Compound	Symmetry	Case	Functional	Volume [Å³ per atom]
BaSrAg2P2	P-3m1	-3.6% biaxial strain in the (0001) plane	N12	22.6
CsK2Cl3	P-3m1, #164	-	N12	34.8
SnSSe	Cc, #9	-	optB88-vdW	29.2
ZrCuGaSn	P-1	-	PBEsol	17.4